When the (11-20) surface of Sn2GeSe3 (P3m1) (4.1 Å film) is calculated with PBEsol, the E_vac − E_VBM is 4.79 eV.

When the (010) surface of In4AlAs3Sb2 (Cm) (6.5 Å film) is calculated with PBEsol, the E_vac − E_VBM is 4.91 eV.

We ran HSE06 on a (1 1 0)-oriented surface of fergusonite GdNbO4 (4.8 Å film) and found that its E_vac − E_VBM is 7.02 eV.

We ran PBEsol on a (1 0 0)-oriented surface of MgHg2Zn2Se5 (I-4m2, tetragonal) (8.3 Å film) and found that its E_vac − E_VBM is 5.54 eV.

We ran r2SCAN+D3(BJ)-ATM on a (0 1 0)-oriented surface of MgCdSeTe (Cc, monoclinic) (4.4 Å film) and found that its E_vac − E_VBM is 6.10 eV.

When a (0 1 0)-oriented surface of Cd2HgTe3 (Imm2, orthorhombic) (13.8 Å film) is calculated with r2SCAN, the E_vac − E_VBM is 5.28 eV.

When a (0 1 0)-oriented surface of K2PbSn2Se4 (C2/m, monoclinic) (4.2 Å film) is calculated with LDA, the E_vac − E_VBM is 4.69 eV.

When a Sb substitutional on Se (SbSe) in a sheet of MoSSe (1 in 12) is calculated with r2SCAN+D3(BJ)-ATM (remark: doubtful), the E_vac − E_VBM is 5.64 eV.